When La1 O1 Sc2 Zr1 in P4/mmm is calculated with r²SCAN, the colour CIELAB (L*) is 81, the colour CIELAB (a*) is -1, the colour CIELAB (b*) is 2 and the colour CIELAB (C*) is 3.

We ran r²SCAN on Au1 Ir2 Mg2 Sc5 in P4/mbm and found that its colour CIELAB (L*) is 78, its colour CIELAB (a*) is 1, its colour CIELAB (b*) is 7 and its colour CIELAB (C*) is 7.

When Fe1 Ge1 Mn2 N1 in P4/mmm is calculated with r²SCAN, the colour CIELAB (L*) is 77, the colour CIELAB (a*) is 1, the colour CIELAB (b*) is 3 and the colour CIELAB (C*) is 3.

When Ba2 Bi2 In1 in Cmc21 is calculated with r2SCAN+rVV10, the colour CIELAB (L*) is 70, the colour CIELAB (a*) is 0.00, the colour CIELAB (b*) is -4 and the colour CIELAB (C*) is 4.

We ran r²SCAN on Al20 Cr2 Yb1 in Fd-3m and found that its colour CIELAB (L*) is 86, its colour CIELAB (a*) is 0.00, its colour CIELAB (b*) is 3 and its colour CIELAB (C*) is 3.

When CaRh2SiP in I4mm is calculated with r²SCAN, the colour CIELAB (L*) is 76, the colour CIELAB (a*) is -1, the colour CIELAB (b*) is 13 and the colour CIELAB (C*) is 13.

When Au8 Ca1 In3 in R3m is calculated with r²SCAN, the colour CIELAB (L*) is 82, the colour CIELAB (a*) is 4, the colour CIELAB (b*) is 3 and the colour CIELAB (C*) is 5.

When Mg14GaBi in P-6m2 is calculated with r²SCAN, the colour CIELAB (L*) is 94, the colour CIELAB (a*) is 0.00, the colour CIELAB (b*) is 0.00 and the colour CIELAB (C*) is 0.00.

We ran r²SCAN on Ga1 Ir1 Zn2 in P63/mmc and found that its colour CIELAB (L*) is 72, its colour CIELAB (a*) is -2, its colour CIELAB (b*) is -1 and its colour CIELAB (C*) is 2.

We ran r²SCAN on Rh2 W1 Zn2 in Cmmm and found that its colour CIELAB (L*) is 84, its colour CIELAB (a*) is 0.00, its colour CIELAB (b*) is -1 and its colour CIELAB (C*) is 1.

When Ca1 Ga3 Y1 in Cmcm is calculated with r²SCAN, the colour CIELAB (L*) is 75, the colour CIELAB (a*) is -6, the colour CIELAB (b*) is 6 and the colour CIELAB (C*) is 9.

When Cu8 Sc1 in I4/mmm is calculated with r²SCAN, the colour CIELAB (L*) is 78, the colour CIELAB (a*) is 9, the colour CIELAB (b*) is 6 and the colour CIELAB (C*) is 11.

When Pd14 Ti1 Zr1 in P4/mmm is calculated with r²SCAN, the colour CIELAB (L*) is 83, the colour CIELAB (a*) is 0.00, the colour CIELAB (b*) is 2 and the colour CIELAB (C*) is 2.

When Ag3 Al4 Si1 Sr2 in P-4m2 is calculated with r²SCAN, the colour CIELAB (L*) is 80, the colour CIELAB (a*) is 0.00, the colour CIELAB (b*) is 5 and the colour CIELAB (C*) is 5.

We ran r²SCAN on Ag6 La2 Zn1 in P-3m1 and found that its colour CIELAB (L*) is 83, its colour CIELAB (a*) is 2, its colour CIELAB (b*) is 10 and its colour CIELAB (C*) is 10.

We ran r²SCAN on Mn1 Pt1 Zn2 in I4/mmm and found that its colour CIELAB (L*) is 81, its colour CIELAB (a*) is -1, its colour CIELAB (b*) is -3 and its colour CIELAB (C*) is 3.

When Hf1 Ni1 Pt1 Rh1 in Pmmm is calculated with r²SCAN, the colour CIELAB (L*) is 79, the colour CIELAB (a*) is -1, the colour CIELAB (b*) is -5 and the colour CIELAB (C*) is 5.

We ran r²SCAN on Ge2 Pt3 Sc2 in Pbam and found that its colour CIELAB (L*) is 77, its colour CIELAB (a*) is 1, its colour CIELAB (b*) is 5 and its colour CIELAB (C*) is 5.

We ran r²SCAN on Fe1 V4 W1 in P4/mmm and found that its colour CIELAB (L*) is 81, its colour CIELAB (a*) is 1, its colour CIELAB (b*) is 3 and its colour CIELAB (C*) is 3.

We ran r²SCAN on iron (Fe) in P63/mmc and found that its colour CIELAB (L*) is 78, its colour CIELAB (a*) is 2, its colour CIELAB (b*) is -2 and its colour CIELAB (C*) is 3.

When Ba4 Ga1 Zn1 in P4/mmm is calculated with r2SCAN+rVV10, the colour CIELAB (L*) is 79, the colour CIELAB (a*) is -1, the colour CIELAB (b*) is 10 and the colour CIELAB (C*) is 10.

We ran r2SCAN+rVV10 on As1 Sb1 Sr4 in P4/mmm and found that its colour CIELAB (L*) is 52, its colour CIELAB (a*) is 3, its colour CIELAB (b*) is -11 and its colour CIELAB (C*) is 11.

When Ti4Co3Ir in R-3m is calculated with r²SCAN, the colour CIELAB (L*) is 76, the colour CIELAB (a*) is -1, the colour CIELAB (b*) is -4 and the colour CIELAB (C*) is 4.

We ran r²SCAN on Ir6 Rh1 Ti5 in Immm and found that its colour CIELAB (L*) is 80, its colour CIELAB (a*) is 1, its colour CIELAB (b*) is -1 and its colour CIELAB (C*) is 2.

We ran r²SCAN on Ca3 Cu1 Sr1 in Pm-3m and found that its colour CIELAB (L*) is 85, its colour CIELAB (a*) is 0.00, its colour CIELAB (b*) is 5 and its colour CIELAB (C*) is 5.

When Cd1 Co1 Ho4 in F-43m is calculated with r²SCAN, the colour CIELAB (L*) is 78, the colour CIELAB (a*) is 0.00, the colour CIELAB (b*) is -6 and the colour CIELAB (C*) is 6.

When As2 Ca1 Pt2 Zr1 in P63/mmc is calculated with r²SCAN, the colour CIELAB (L*) is 65, the colour CIELAB (a*) is 2, the colour CIELAB (b*) is -8 and the colour CIELAB (C*) is 8.

We ran r²SCAN on Al3 Ca4 Zn1 in Pmm2 and found that its colour CIELAB (L*) is 81, its colour CIELAB (a*) is 3, its colour CIELAB (b*) is 1 and its colour CIELAB (C*) is 3.

When Ge1 La4 P1 Se2 in P2/m is calculated with r2SCAN+rVV10, the colour CIELAB (L*) is 59, the colour CIELAB (a*) is 1, the colour CIELAB (b*) is -6 and the colour CIELAB (C*) is 6.

When Ag1 Sc2 in I4/mmm is calculated with r²SCAN, the colour CIELAB (L*) is 78, the colour CIELAB (a*) is -7, the colour CIELAB (b*) is 8 and the colour CIELAB (C*) is 10.

We ran r²SCAN on S5 Si1 Y6 in C2/m and found that its colour CIELAB (L*) is 51, its colour CIELAB (a*) is -1, its colour CIELAB (b*) is -5 and its colour CIELAB (C*) is 5.

When Co2 Ni1 W1 in P4/mmm is calculated with r²SCAN, the colour CIELAB (L*) is 85, the colour CIELAB (a*) is 0.00, the colour CIELAB (b*) is 0.00 and the colour CIELAB (C*) is 0.00.